[r2SCAN+rVV10] amorphous phase of SiO₂, one NH3 molecule, transition state at a single cell's bottleneck: centre to nearest atom of the empty glass 2.17 Å, ring composition 9 Si and 9 O, shortest guest–glass separation H···O 2.05 Å (remark: a learned potential made the glass): guest harm. vib. freq. (highest, glass fixed) = 3580 cm-1, 2nd highest harmonic frequency of the guest (host atoms fixed) = 3550 cm-1, 3rd highest harmonic frequency from the guest-only partial Hessian = 3450 cm-1, 4th highest guest harmonic frequency in the frozen-host approximation = 1650 cm-1, 5th highest guest harmonic frequency in the frozen-host approximation = 1630 cm-1, 6th highest guest harmonic frequency in the frozen-host approximation = 1190 cm-1
[r2SCAN+rVV10] shorted MIM capacitor with a wurtzite Al₀.₆₇Sc₀.₃₃N(0001) dielectric and Al(111) electrodes, monodomain ferroelectric 6 cation layers thick, fcc Al strained to be commensurate with it, less abundant cation ordered into zigzag chains, sharp interfaces (remark: not checked against measurements; the film is so thin that its interfaces distort its middle; an electrode reconstructed): polarization along the film normal for the mid-film geometry at zero electric field, with respect to the layered hexagonal structure = 107.6 μC/cm², mid-film electric displacement = 108.5 μC/cm², ε_zz at the film center (relative to bulk at the same in-plane lattice) = 0.2 %
[DFT (r2SCAN)] a-InGaZnO₄ (cooling rate 3 K/ps), O atom (bonded to 1 In, 1 Ga and 1 Zn; 3.38 Å from the defect) at an O vacancy holding two H (charge 0; as two H on metals; the missing O was bonded to 2 In and 1 Ga; nearest metals Ga at 1.9 Å, In at 2.0 Å, In at 2.5 Å, Zn at 3.1 Å and Ga at 3.4 Å) (remark: such values missed their lab check; a learned potential made the glass): ¹⁷O quadrupolar coupling constant C_Q = 5.56 MHz, quadrupolar asymmetry parameter η_Q = 0.49
[ωB97X-D3(BJ)] gaseous HiPr-amd⁺, doublet, cation of: N,N'-diisopropylacetamidine: minimum Hirshfeld charge on a single CH₃ group = 0.07 e, maximum Hirshfeld partial charge among the CH₃ groups = 0.19 e, Hirshfeld atomic charge of the C with no bonds to H = 0.18 e, Hirshfeld atomic charge of the N with no bonds to H = -0.04 e, partial charge per CH group (Hirshfeld) = 0.08 e, Hirshfeld group charge of NH = 0.14 e
[PBEsol ΔSCF on r2SCAN+rVV10 geometries] clean (110)-oriented NiAl surface, C atom (in CO; bonded to O, and to Ni of the surface) of reacted Ni(CO)4 (split into C3NiO3 (on Al and Ni) and CO (on Ni)), surface coverage 1.08 nm⁻² (remark: its lab check passed, but had no case like this; other products may be lower): BE(C 1s) relative to the Fermi edge with single-line experimental calibration = 286.22 eV
[DFT (r2SCAN)] Si₂ON₂ (disilicon dinitride oxide) [Cmc2₁], point defect Mgᵢ (remark: the guest may have taken a host atom's site; this charge state isn't settled): QTAIM charge of the Mg atom with the defect in the -3 charge state = 1.72 e, QTAIM charge of the Mg atom with the defect in the -4 charge state = 1.71 e
[rev-vdW-DF2//r2SCAN+rVV10] amorphous HfO₂ with 6.7×10¹⁴ OH/cm², H2O adsorbed on a full inhibitor layer of butanethiol (bound by BuSH + OH* → C4H9S* + H2O; 3.3 per nm²), surface cell area 1.19 nm² (remark: r2SCAN+rVV10 missed its lab check on layers' densities and losses; one patch of a glass that a learned potential made): adsorption energy for molecular (undissociated) adsorption, negative if favorable = -0.54 eV
[HSE06-D3(BJ)//r2SCAN+rVV10 with a ωB97M-V cluster correction] otherwise H-saturated Si(001)(2×1) containing rebonded SB steps, reaction Si2H6(g) → SiH3* + SiH3* (dissociative adsorption) at the two atoms of the upper terrace's last dimer (bare Si and bare Si), 4.73 nm² supercell (remark: not checked against measurements): pre-reaction adsorption energy, negative when bound = -0.46 eV, reaction energy from separated reactants to product = -2.68 eV
[hybrid DFT (HSE06)] zincblende Si₀.₅Ge₀.₅, Hᵢ-Vac_Si pair, an ordered alloy, charge -2, spin 1/2, about Cs symmetry, nucleus: Si with 4 Ge at 2.40 to 2.42 Å, 6.3 Å from the atom with the most spin, mean of 2 alike (remark: the isotropic part lacks core polarization): weakest principal silicon-29 hyperfine coupling = -9.01 MHz, ²⁹Si hyperfine parameter A_2 (principal values ordered by magnitude) = -9.33 MHz, ²⁹Si A-tensor eigenvalue of greatest magnitude = -16.1 MHz
[r2SCAN+rVV10 on rev-vdW-DF2 geometries] clean (101) facet of anatase-phase TiO₂, ordered monolayer of the carboxylic acid C11H5F17O2 (R-COOH → RCOO* + H*, R = 1H,1H,2H,2H-perfluorodecyl, H* on a surface anion), molecular coverage 2.07 nm⁻², 2 per periodic cell (remark: not checked against measurements): average reaction energy per adsorbate (uncoated surface and gas as reference, negative = favourable) = -2.33 eV
[r2SCAN with HSE06 band edges] β-silicon nitride, point defect Crᵢ (remark: a lower state may be missing): zero-phonon energy for electron capture at a centre of charge +2 = 3.99 eV, relaxation energy for electron capture in charge state +2 = 0.90 eV, average phonon energy ⟨ħω⟩ for electron trapping at a defect of charge +2 = 67 meV, classical barrier height E_b for radiationless electron capture at defect charge +2 = 2.64 eV, emission bandwidth at 300 K for electron capture by a center of charge +2 = 0.63 eV
[transition-state theory on RPBE] isolated Co adatom on Ir(111) (remark: the same calculation in r2SCAN+rVV10 missed its lab check on barriers; the prefactor is assumed, and may be tenfold off): hop frequency per pathway in the easiest direction at 25 °C = 1.3e+09 s⁻¹, hop frequency per pathway in the easiest direction at 100 °C = 9.1e+09 s⁻¹, hop frequency per pathway in the easiest direction at 250 °C = 8.9e+10 s⁻¹, hop frequency per pathway in the easiest direction at 400 °C = 3.3e+11 s⁻¹
[RPBE//r2SCAN+rVV10] bare beta-Ga₂O₃(010), ligand transfer O* + SiF4 → O-SiF3* + F*, which hands F to a top Ga atom (originally bonded to 3 O), 1.37 nm² supercell (remark: not checked against measurements; a higher saddle may lie on the way; the saddle covers only a later part of the step; the surface is metastable, as it has a lower form): energy barrier from the adsorbed state = 0.07 eV, transition-state energy relative to the separated reactants = -0.44 eV
[rev-vdW-DF2] MoBr2 adsorbed on Mo(110): net QTAIM charge on the adsorbate = -0.61 e, ΔΦ upon adsorption (1 adsorbate per 1.12 nm²) = -0.11 eV, ω_max of the adsorbate (harmonic) = 242 cm-1
[DFT (r2SCAN)] Y-doped wurtzite Zn₀.₆₇Mg₀.₃₃O with Y on 4.17% of cation sites and charge-compensating vacancies on 2.08% of cation sites, zero stress, one Zn₂₉Mg₁₆Y₂O₄₈ SQS supercell, coherent switching path through the planar layered-hexagonal structure (remark: the same calculation in r2SCAN+rVV10 missed its lab check; real films switch at far lower fields): intrinsic coercive field from the maximum slope of the switching path, forward = 9.6 MV/cm, backward intrinsic coercive field (maximum-slope estimate from the switching path) = 8.8 MV/cm
[optB88-vdW//rev-vdW-DF2] Si₂H₆* on tetragonal MoSi₂(110) (Mo/Si termination) (remark: the same calculation in rev-vdW-DF2 missed its lab check on binding energies; an adsorbate has partly split): ΔG_ads (harmonic approximation, 200 °C, 10 Pa) = -0.65 eV, ΔG_ads (harmonic approximation, 300 °C, 10 Pa) = -0.39 eV, ΔG_ads (harmonic approximation, 400 °C, 10 Pa) = -0.12 eV
[r2SCAN + T-matrix and Boltzmann transport] BN [F-43m], interstitial H, charge +1, no free-carrier scattering, 1e20 defects/cm³ (remark: this method missed its lab check on dopants that give free carriers; the defect's scattering is probably a little low; rough, as an atom is too loosely held to be harmonic): average phonon-defect scattering rate at 3 THz due to force-constant changes only = 0.20 ns⁻¹, average phonon-defect scattering rate at 4 THz due to force-constant changes only = 0.69 ns⁻¹, average phonon-defect scattering rate at 6 THz due to force-constant changes only = 5.1 ns⁻¹, average phonon-defect scattering rate at 8 THz due to force-constant changes only = 35 ns⁻¹, average phonon-defect scattering rate at 12 THz due to force-constant changes only = 91 ns⁻¹, average phonon-defect scattering rate at 16 THz due to force-constant changes only = 59 ns⁻¹
[hybrid DFT (HSE06)] Al2O3 on GaN(0001), Al atom (bonded to 4 O at 1.72 to 1.81 Å; 4.6 Å into the amorphous Al2O3 from the interface at the Ga face (0001) of GaN) in a stack (remark: one small model of the interface; the glass has partly ordered): ground-state IAO charge of Al = 1.35 e
[DFT-LDA] N-substituted m-phase HfO₂ (P21/c) with an anion-site N fraction of 6.25% and a compensating O-vacancy fraction of 3.12%, Hf₃₂O₅₈N₄ supercell, cell shape and volume relaxed to zero stress (remark: not checked against measurements): shortest pseudocubic lattice parameter = 5.071 angstrom, intermediate axis length of the pseudocubic unit cell = 5.133 angstrom, longest cell edge in the pseudocubic setting = 5.235 angstrom
[LAK on r2SCAN geometries] amorphous phase of In-Ga-Zn-O with 2:3:1 cation stoichiometry, O atom (bonded to 1 In and 2 Ga at 1.84 to 2.21 Å), melt-quench model no. 2, without defects (remark: such values missed their lab check; a learned potential made the glass): ¹⁷O quadrupolar coupling constant C_Q = 4.47 MHz
[B2GP-PLYP-D3(BJ)//ωB97X-D3(BJ)] gaseous FeI2(CO), name: carbonyldiiodoiron (remark: not checked against measurements): vertical ionization potential = 8.98 eV, AIE (cation rearranges) = 8.91 eV
[harmonic transition-state theory on rev-vdW-DF2] the reaction Al(N(CH3)2)2(iPr-amd)* → Al(N(CH3)2)2* + iPr-amd* on Al-terminated θ-CuAl2(001), iPr-amd: N,N'-diisopropylacetamidinate (remark: this method missed its lab check on barriers; the surface itself rearranges; a much lower path may exist; DFT didn't follow the whole path): 200 °C forward rate constant, log10(k/s⁻¹) = -9.2, 300 °C forward rate constant, log10(k/s⁻¹) = -5.2, 400 °C forward rate constant, log10(k/s⁻¹) = -2.5, log10 of the reverse rate constant in s⁻¹ at 300 °C, per site at unit coverages = -8.3, log10 of the reaction probability per gas-surface collision at 300 °C = -9.0
[r2SCAN+rVV10] HfF4(100) with one added HfF4 unit, added Hf atom (originally bonded to 6 F) carrying 1 I (the surface has 1 F fewer), 1.52 nm² cell: atomic charge of Hf from Bader analysis = 2.79 e, Δz of the Hf atom (positive outward) = 0.24 angstrom, shortest Hf–surface bond length = 2.05 angstrom, number of bonds still linking the Hf atom to the surface = 3
[r2SCAN+rVV10] polar orthorhombic ZrO₂ (space group 29) with cation-site Sr at 6.25% and compensating O vacancies on 3.12% of the O sublattice, (001)-oriented film at -2% biaxial strain, single Zr₃₀Sr₂O₆₂ special quasirandom structure (remark: not checked against measurements): mean static relative permittivity at constant strain = 24.0, out-of-plane static relative permittivity of the film, strain-clamped = 28.3, mean optical dielectric constant = 4.94, ε_aa(0) at fixed strain, a being the long axis = 20.6, ε_b at fixed strain (static) = 23.2, static dielectric constant along the polar c axis at fixed strain = 28.3